| formula | symmetry | functional | calculated least direct gap [eV] | density [g/cm³] | energy above competing phases [meV/atom] |
|---|---|---|---|---|---|
| BeGaAlGeN4 | I-4 | HSEsol | 4.45 | 4.95 | 29 |